DFT results

At the PBEsol on HSE06 geometries level, an Y substitutional on La paired with an Y substitutional on La (Y_La–Y_La) in hexagonal La2O3 (charge -1, spin 1/2, about C1 symmetry, nucleus: La with 7 O at 2.35 to 2.89 Å, with the most spin) (remark: the defect's images may have set the spin's place; the isotropic part lacks core polarization) shows a ¹³⁹La isotropic hyperfine coupling constant of 2.65 MHz and an anisotropic ¹³⁹La hyperfine coupling constant b (A∥ = a + 2b) of 5.94 MHz.